Calculated properties

When Al2 Cu4 Hf1 Ti1 (P-6m2, #187) is calculated with DFT (r2SCAN), the enthalpy of formation is -0.32 eV atom⁻¹.

We ran DFT (r2SCAN) on Pt2Cu3Al3 (P-62m) (on the lattice of Ni2Cu3Al3) and found that its phonon-limited basal-plane resistivity at 300 K is 8.800 micro-ohm cm, its ρ_c (phonon-limited, 300 K) is 11.29 micro-ohm cm, its λ_ep is 0.285 and its electron mean free path (EMFP) at 300 K is 15.09 nm.

We ran DFT (r2SCAN) on Au1 Br6 Cs1 (R-3, #148) and found that its V/N is 33.7 Å³ per atom.

We ran DFT-PBEsol on Cd1 S3 Sn1 (Pnma, #62) and found that its G_Hill is 20.83 GPa, its Hill Young's modulus E_H is 56.89 GPa, its ν (Hill average) is 0.366, its longitudinal wave velocity of the polycrystalline aggregate is 4.393 km s⁻¹, its polycrystalline shear wave velocity is 2.022 km s⁻¹ and its θ_D^el is 244.6 K.

When C1 Na1 O1 P1 (R-3, #148) is calculated with DFT (r2SCAN), the V/N is 15.9 Å³ per atom.

When Ge1 La2 Mo1 O8 (I-4, #82) ((001) in-plane biaxial strain of +0.8%) is calculated with DFT (r2SCAN), the static k value is 16.4.

We ran DFT-PBEsol on Al1 Li1 Te2 (I4/mcm, #140) (remark: without LO-TO splitting) and found that its highest-frequency Γ mode without LO–TO splitting is 340 cm⁻¹.

We ran DFT (r2SCAN) on Fe9Ge (C2/m) (at 5 GPa) and found that its total magnetic moment per atom is 2.26 Bohr magnetons per atom.